Crystal	Space group	Functional	Calculated band gap [eV]
La₂W₃O₁₂	C2/c, #15	r²SCAN	4.3